DFT results

AgScTe2 in P2/m, No. 10 was studied in DFT-HSE06, where its shortest distance between two atoms equals 2.757 Å.

A germanium-for-aluminum substitution (next to 1 As and 3 P) in ordered AlP0.4As0.4Sb0.2 in Cm, No. 8 (1 in 15) was studied in DFT-r2SCAN (remark: doubtful), where its net spin moment of the cell equals 0.251 μB and its largest spin moment on one atom equals 0.037 μB.

Within DFT (LDA), a (100)-oriented surface of InN6Sc2Y3 in C2/m, No. 12 (15.0 Å film) (remark: doubtful: it includes the strain energy of another functional's geometry) is found to have a surface energy of 2.67 J/m².

AlC2Mn4Sn in P-6m2, No. 187 was studied in DFT-r2SCAN (remark: not the ground state), where its lattice constant a equals 2.969 Å and its lattice constant c equals 12.96 Å.

A (001)-oriented surface of AlNaSe2 in C2/m, No. 12 (5.6 Å film) was studied in DFT-HSE06, where its ionization energy equals 6.76 eV.

A neutral zinc vacancy (next to 8 Ni and 4 Zn) in AuNi6Zn5 in P2/m, No. 10 (24-atom cell, from the pure elements) was studied in optB86b-vdW (remark: doubtful: it includes the strain energy of another functional's geometry), where its formation energy equals 2.09 eV.

Within DFT-r2SCAN, Al2As3In in Cmc21, No. 36 is found to have a calculated widest gap near the Fermi level of 1.745 eV and a calculated gap between filled and empty levels of 1.745 eV.

A (010)-oriented surface of BrCl2LiMg in P21/m, No. 11 (11.3 Å film) was studied in DFT-HSE06, where its electron affinity equals 1.99 eV.

A sheet of CoPtSe4 in P2/m (2 layers) was studied in optPBE-vdW, where its density of states within about 0.2 eV of the Fermi level equals 0.719 states/eV per atom.

A chlorine-for-oxygen substitution in Ge3OY5 in P63/mcm, No. 193 (1 in 4) was studied in SOGGA, where its density of states within about 0.4 eV of the Fermi level equals 0.474 states/eV per atom.

Within DFT-HSE06, a neutral oxygen vacancy (site 2 of 4) in O7P2V in P1, No. 1 (40-atom cell) is found to have a mean outward shift of the defect site's first shell of neighbours of -0.314 Å and a largest shift of a host atom of 0.616 Å.

Within MS0, the (110) surface of Nb2Ru3Al in P4/mmm (4.4 Å film) is found to have a calculated band gap of 0.00 eV.

The (110) surface of Rh3Cu7 in C2/m (10.5 Å film) was studied in DFT-HSE06 (remark: doubtful: it includes the strain energy of another functional's geometry), where its surface energy equals 1.77 J/m².

When bulk MgCl2 (R-3m) is measured, the band gap is 9.2 eV. A two-dimensional structure of alpha-magnesium chloride in R-3m, No. 166 (1 layer) was studied in evGW0@PBEsol (remark: doubtful), where its calculated smallest direct gap equals 9.802 eV.

A (100)-oriented surface of As2BaCdSr in Cmc21, No. 36 (9.0 Å film) was studied in MS-PBEl, where its electron affinity equals 2.63 eV.

Within DFT-PBEsol, a neutral Y vacancy in Y4Sn3 in I-43d (28-atom cell, Y-rich) is found to have a formation energy of 3.08 eV.